* TiIn3 (#139): PBEsol bulk modulus 84 GPa
* Zr2SbP (P63/mmc), (11-20) surface, 3.8 Å film: BEEF-vdW (remark: doubtful: it includes the strain energy of another functional's geometry) surface energy 1.2 J/m2
* GaP (#136), (001) face, 7.7 Å thick film: SevenNet-l3i5+D3(BJ) (machine-learned potential) surface energy 0.9 J/m2; vs measured: GaP (zinc-blende, F-43m): surface energy = 1.9 J/m² ((110) face)
* Ru2Rh2Co3 (#160), (11-20) face, 5.2 Å thick film: vdW-DF2 DOS within ~0.2 eV of E_F 1.401 states/eV per atom, DOS spin polarization near E_F -24.94 %, largest atomic spin magnetic moment 1.874 μ_B